Calculated properties

crystal & space group & functional & absorption of a small sphere in water (400 to 700 nm) [μm²/μm³] & absorption of a small sphere in water (700 to 1350 nm) [μm²/μm³] \\
\hline
ordered VW$_{0.5}$Mo$_{0.5}$ & P4/mmm & DFT (r2SCAN) & 11 & 4.4 \\
Au$_5$Zn$_4$ & P6$_3$/mcm & DFT (r2SCAN) & 17 & 2.1 \\
Ca$_4$Ag$_2$In & P6$_3$/mmc & DFT (r2SCAN) & 39 & 5.1 \\
Pd9InGa2 & P4/mmm & DFT (r2SCAN) & 14 & 4.6 \\